Simulation summary

Crystal & Symmetry & Case & Functional & Remark & Surface energy per unit area [J/m²] \\
\hline
F1 Mg1 O4 Si1 Y1 (111) surface & C2/c, monoclinic & - & r2SCAN+rVV10 & - & 1.23 \\
Hf2 In2 N1 (0001) surface & P-3m1, trigonal & - & r2SCAN & - & 0.50 \\
Cu1 La1 Sb2 (101) surface & P4/nmm, tetragonal & - & r2SCAN+rVV10 & - & 0.93 \\
Li1 Os4 Ta3 (114) surface & I4/mmm, tetragonal & - & r2SCAN & - & 3.11 \\
Pt4 Y1 Zn1 (111) surface & F-43m, cubic & - & PBEsol & - & 1.64 \\
Bi2 Rh1 (0001) surface & P31m, trigonal & - & PBEsol & - & 0.27 \\
sulvanite-type copper tantalum telluride (100) surface & - & - & r2SCAN+rVV10 & - & 0.55 \\
Cu2 Hf1 I6 (11-22) surface & P-3, trigonal & - & r2SCAN+rVV10 & - & 0.13 \\
Er4 Ge6 Mg7 (100) surface & C2/m, monoclinic & - & r2SCAN & - & 0.88 \\
chalcopyrite CuBSe2 (110) surface & I-42d, tetragonal & - & r2SCAN & - & 0.28 \\
chalcopyrite magnesium silicon arsenide (102) surface & - & - & r2SCAN+rVV10 & - & 0.87 \\
KTl3Cr2V2Cl10F2 & P1 & (2-10) surface & r2SCAN & - & 0.14 \\
Sr1 Ti4 Zn1 (0001) surface & P-3m1, trigonal & - & r2SCAN+rVV10 & - & 0.39 \\
Ga1 Tc2 V1 (100) surface & Fm-3m, cubic & - & r2SCAN+rVV10 & - & 2.83 \\
Al1 Mo2 Re1 (100) surface & Fm-3m, cubic & - & r2SCAN & - & 2.66 \\
C1 F2 O4 S1 (021) surface & Cmm2, orthorhombic & - & r2SCAN+rVV10 & - & 0.13 \\
H1 S2 Sc1 (01-12) surface & P3m1, trigonal & - & r2SCAN & - & 0.40 \\
RaSiC3 & P6/mmm & (0001) surface & r2SCAN & - & 0.36 \\
Ge3 Na2 Th3 (11-20) surface & P63/mcm, hexagonal & - & r2SCAN+rVV10 & - & 1.00 \\
Ba2 N4 Ru1 (110) surface & Pnma, orthorhombic & - & r2SCAN+rVV10 & - & 0.97 \\
ordered Hg0.25Cd0.75Te (100) surface & P-43m, cubic & - & r2SCAN+rVV10 & - & 0.44 \\
O28 Si8 Tc1 Y7 (011) surface & P1, triclinic & - & r2SCAN & - & 1.16 \\
Mg1 Ru1 Sb1 (331) surface & F-43m, cubic & - & r2SCAN & - & 1.07 \\
ordered Sn0.25Ge0.25Si0.5 (114) surface & I-42d, tetragonal & - & r2SCAN & may be polar & 1.18 \\
As42 Os1 Re16 W1 (201) surface & Cm, monoclinic & - & r2SCAN+rVV10 & - & 1.35 \\
Al4 C1 N3 Ti8 (10-12) surface & P-3m1, trigonal & - & r2SCAN & - & 2.09 \\
As2 Cs24 Sn7 Te23 (01-1) surface & P1, triclinic & - & r2SCAN & perhaps lowered by a distortion & 0.22 \\
Bi1 O6 Rh1 Te1 (11-24) surface & P-31c, trigonal & - & r2SCAN & - & 1.10 \\
Ca7Ta16TeO48 & Cm & (010) surface & r2SCAN & - & 1.04 \\
In3AsSe3 & Cm & (100) surface & r2SCAN & may be polar & 0.48 \\
Mg8HfSi7F48 & R-3 & (01-12) surface & r2SCAN & - & 0.48 \\
ordered AlAs0.2P0.8 (310) surface & Cmc21, orthorhombic & - & r2SCAN+rVV10 & - & 1.04 \\